DFT results

formula  space group  system  method  specific surface energy [J/m²]
Cs2S2O6 (11-20)  P63mc  O-terminated, with CsSO beneath  r²SCAN  0.20